Simulation summary

Q: What does hybrid DFT (HSE06) give for interstitial O near the interface of SiO2 on the polar faces of 4H-SiC (7.2 Å into the 4H-SiC from interface 1, the Si face, (0001), of 4H-SiC against SiO2, bonded to 1 C + 2 Si at charge +2, bonded to 4 Si at charge -2) (remark: one site in one model; one charge is only metastable; this method missed its lab check)?
A: The thermodynamic charge-state transition energy (0/-1) measured from the valence band top of 4H-SiC is 4.14 eV, the depth of the 0/-1 charge transition level below the conduction band edge of 4H-SiC is -1.00 eV, the defect level (0/-1) above EV of a-SiO2 is 6.20 eV and the EC − Et (0/-1, a-SiO2) is 1.27 eV.